Simulation summary

formula, space group, case, functional, remark, result
Cu, Fm-3m, Te substituting for Cu at the (111) coherent twin boundary, r2SCAN, not checked against measurements, "segregation energy (on the site nearest the fault plane, negative if bound) -0.081 eV"
AsIn, F-43m, "Y_In at the (110) APB, after sliding sideways from the ideal structure, charge 0", r2SCAN, not checked against measurements; the reference site may not be converged, "segregation energy (on the site nearest the fault plane, negative if bound) 0.817 eV; segregation energy (on the lowest site near the fault, negative if bound) -0.079 eV"
substitutional Sb at the Zr site 1.1 Å below the Si-terminated ZrSi2(021) surface, -, "axes c < a < b, Sb relaxes off the site", RPBE on rescaled rev-vdW-DF2 geometries, "the same calculation in rev-vdW-DF2 missed its lab check on pure metals; reference state: metastable, as a structure with a displaced host atom lies lower", "segregation energy (from the like site 4.6 Å deep, negative if this site is favored) -1.98 eV"
TeZn, F-43m, "P substituting for Te at the (111) coherent twin boundary, a rotation twin, charge -1", r2SCAN, not checked against measurements, "segregation energy (on the site nearest the fault plane, negative if bound, from the side of the polar fault on which the guest's energy is lower) 0.032 eV; segregation energy (on the lowest site near the fault, negative if bound, from the side of the polar fault on which the guest's energy is lower) 0.001 eV"
W, Im-3m, substitutional Os on the W site at the maximum of the generalized stacking fault energy (GSFE) curve for 1/2[11-1] slip on the (112) plane, RPBE on r2SCAN geometries, not checked against measurements, "segregation energy (on the site nearest the fault plane, negative if bound) -0.854 eV"
"Pt-substituted IrSi(011) (Si-terminated, one Si → Pt, site depth 2.7 Å)", -, axes b < a < c, RPBE on rescaled rev-vdW-DF2 geometries, "the same calculation in rev-vdW-DF2 missed its lab check on pure metals; reference state: a whole plane shifted sideways, so it may depend on the slab's size", "segregation energy (from the like site 4.5 Å deep, negative if this site is favored) 0.14 eV"
Al3Sc, Pm-3m, "Mg substituting for Al at the (111) coherent twin boundary, a mirror twin", RPBE on rescaled r2SCAN geometries (VASP), not checked against measurements; the reference site may not be converged, "segregation energy (on the site nearest the fault plane, negative if bound) 0.039 eV; segregation energy (on the lowest site near the fault, negative if bound) 0.015 eV"
Ru, P63/mmc, Pb on Ru's site at the coherent twin boundary on (10-11), PBEsol on r2SCAN geometries, not checked against measurements, "segregation energy (on the tighter site in the fault plane, negative if bound) -0.097 eV; segregation energy (on the lowest site near the fault, negative if bound) -0.308 eV"
Rh, Fm-3m, Ca substituting for Rh at the (111) coherent twin boundary, RPBE on r2SCAN geometries, not checked against measurements, "segregation energy (on the site nearest the fault plane, negative if bound) -0.076 eV; segregation energy (on the lowest site near the fault, negative if bound) -0.095 eV"
Si, Fd-3m, "B substituting for Si at the (111) coherent twin boundary, charge 0, with its carrier, as in a heavily doped crystal", r2SCAN (VASP), not checked against measurements, "segregation energy (on the site nearest the fault plane, negative if bound) 0.022 eV; segregation energy (on the lowest site near the fault, negative if bound) -0.011 eV"
CSi, P63mc, "Se substituting for Si at the (0001) single Shockley-type stacking fault, (3,1) in Zhdanov notation,, 4H polytype, Zhdanov numbers counted towards the Si face, charge 0", r2SCAN (VASP), not checked against measurements; a lower structure may be missing, "segregation energy (on the site nearest the fault plane, negative if bound, from the bulk's cubic site) 0.136 eV; segregation energy (on the lowest site near the fault, negative if bound, from the bulk's cubic site) -0.070 eV"
GaP, F-43m, "P vacancy at an APB lying on the (110) plane, after sliding sideways from the ideal structure, charge +1", HSE06 on r2SCAN geometries (VASP), not checked against measurements; the reference site may not be converged, "segregation energy (on the site nearest the fault plane, negative if bound) -0.854 eV"
InN, P63mc, "Fe replacing In at the I1 fault, (0001) plane,, charge 0", PBEsol on r2SCAN geometries, not checked against measurements, "segregation energy (on the site nearest the fault plane, negative if bound) 0.018 eV; segregation energy (on the lowest site near the fault, negative if bound) -0.013 eV"
substitutional Ge at a top-layer Ni site of the Ni-terminated δ-Ni2Si(100) surface, -, axes b < a < c, BEEF-vdW on rescaled rev-vdW-DF2 geometries, the same calculation in rev-vdW-DF2 missed its lab check on pure metals, "segregation energy (from the like site 4.4 Å deep, negative if this site is favored) -2.54 eV"
Ge, P63/mmc, "Ga on Ge's site at the I3 (T2) stacking fault on (0001), charge -1", HSE06 on r2SCAN geometries (VASP), not checked against measurements, "segregation energy (on the site nearest the fault plane, negative if bound) -0.005 eV; segregation energy (on the lowest site near the fault, negative if bound) -0.007 eV"
ZnO, P63mc, "Hg on Zn's site at the prismatic stacking fault on (11-20), with a shift of 1/2[1-101], charge 0", PBEsol on r2SCAN geometries, not checked against measurements, "segregation energy (on the site nearest the fault plane, negative if bound) -0.318 eV"